GW (G0W0 from PBE) gives GaAl5As6 (space group Pmm2) a calculated Eg (direct) of 1.925 eV.
r²SCAN predicts that zirconium germanate (space group P4/nbm, tetragonal) (+1% (001) biaxial strain) (remark: doubtful) has an electron band mass of 1.78 m_0.
r²SCAN gives Bi2YS4Cl (space group C2/m) a density of 5.609 g cm⁻³, an average nearest-neighbor distance of 2.764 Å, an a of 12.83 Å, a unit-cell edge length b of 3.977 Å, a c lattice constant of 8.595 Å and a cell angle beta (conventional cell) of 115.1 °.
SevenNet-0+D3(BJ) (machine-learned potential) predicts that Ba5Bi2OTe (space group P4/mmm, tetragonal) has a Hill shear modulus of 16.02 GPa, a Young's modulus E in the Hill approximation of 41.42 GPa, a second-order elastic constant C11 of 56.01 GPa, a second-order elastic constant C12 of 28.32 GPa, a second-order elastic constant C13 of 21.17 GPa and a second-order elastic constant C33 of 48.75 GPa.
DFT-LDA predicts that Pt2SSeSnTe4 (space group Cm, monoclinic) (shear strain of +1.5% between the [001] and [010] directions) has a DOS within ~0.2 eV of EF of 0.210 states/eV per atom.
HSE gives Cl5KNa4 (space group Immm, orthorhombic) an average volume per atom of 24.6 Å3/atom.
DFT-LDA predicts that Co2FeGa (space group P4/mmm, tetragonal) has an orbital magnetic moment of the most magnetic element of 0.081 μ_B.
WC gives Zr2AgNi3In2 (space group P-4m2) a formation energy per atom of -0.35 eV per atom.
SevenNet-0 (machine-learned potential) gives BaFNaSe (space group P4/nmm, tetragonal) a second-order elastic constant C44 of 15.56 GPa, a Hill-averaged Poisson ratio of 0.302, a speed of sound (longitudinal, polycrystalline) of 3.700 km/s, a polycrystalline shear wave velocity of 1.971 km/s and a Debye characteristic temperature from elastic data of 223.7 K.
Measurements on unstrained AuTi (TiCu type (B11), P4/nmm) find a = 3.33 Å (room-temperature phase). r²SCAN predicts that B11 AuTi (+1.6% strain applied along the [001] axis) has an a of 3.306 Å, a c lattice constant of 6.188 Å, a density of 12.02 g cm⁻³, an average nearest-neighbor distance of 2.721 Å, a d_min(Au–first shell) of 2.721 Å and a longest Au–X distance (X = first-shell neighbor) of 3.306 Å.
optPBE-vdW gives Cr2Mo4Ta3 (space group P-3m1, trigonal) (remark: doubtful) a DOS within ~0.2 eV of EF of 0.611 states/eV per atom.
r²SCAN gives Ge2SeSnTe2 (space group Cm, monoclinic) an a of 18.66 Å, a unit-cell edge length b of 4.205 Å, a c lattice constant of 4.390 Å, a density of 5.843 g cm⁻³, an average nearest-neighbor distance of 2.745 Å and a cell angle beta (conventional cell) of 99.19 °.